First-principles data

compound  space group  case  functional  remark  substitution energy [eV]
ordered Mg<sub>0.75</sub>Hg<sub>0.25</sub>Te  P-43m, cubic  P replacing Te (PTe), 1 in every 16 substituted  r2SCAN meta-GGA  -  1.98
BiGaTeO<sub>6</sub>  P312, trigonal  Zn replacing Ga (ZnGa), 1 in every 6 substituted  PET-MAD-S 1.6 (machine-learned potential)  -  2.23
Y6RuIn2  P31m  Cd substituting for In, 1 in 6  HSE06 hybrid DFT  doubtful: this method may have relaxed the cell to another structure than the given one  0.65
Ru2Al3  I4/mmm  Mo substituting for Al (next to 6 Al and 8 Ru), 1 in 15  HSE06 hybrid DFT  doubtful: it includes the strain energy of another functional's geometry  1.18
A15 Mo<sub>3</sub>Sn  -  Au replacing Mo (AuMo), 1 in every 24 substituted  MACE-MPA-0 (machine-learned potential)  -  1.54
B2 VRu  Pm-3m, cubic  In replacing vanadium (In<sub>V</sub>), 1 in every 16 substituted  r²SCAN+SOC  doubtful: it includes the strain energy of another functional's geometry  0.17
Ir-Co-Al compound IrCo<sub>5</sub>Al<sub>6</sub>  C2/m, monoclinic  Cu replacing Co (CuCo) (site 1 of 3), 1 in every 15 substituted  MACE-MPA-0 (machine-learned potential)  -  0.79
molybdenum phosphide MoP<sub>2</sub>  Cmc2<sub>1</sub>, orthorhombic  Sb replacing Mo (SbMo), 1 in every 12 substituted  PET-MAD-S 1.6 (machine-learned potential)  -  4.32
Pt-Al compound Pt<sub>3</sub>Al  P4/mbm, tetragonal  Sc replacing Pt (ScPt) (site 3 of 3), 1 in every 24 substituted  r²SCAN+D3(BJ)  doubtful: a label or description may not fit the structure that was computed  -2.34
ordered Sr<sub>0.75</sub>Ca<sub>0.25</sub>Al<sub>2</sub>  P3m1, trigonal  Na replacing Sr (NaSr) (next to 12 Al and 4 Sr), 1 in every 9 substituted  r2SCAN meta-GGA  -  0.81
calcium zinc germanide CaZn<sub>4</sub>Ge<sub>3</sub>  P4/mmm, tetragonal  Al replacing Ge (AlGe) (5-fold site), 1 in every 12 substituted  DFT (PBEsol)  -  0.16
ordered Cd<sub>0.6</sub>Hg<sub>0.4</sub>Se  Cm, monoclinic  Ag replacing Cd (AgCd) (site 2 of 2), 1 in every 9 substituted  r²SCAN+SOC  doubtful: it includes the strain energy of another functional's geometry  1.78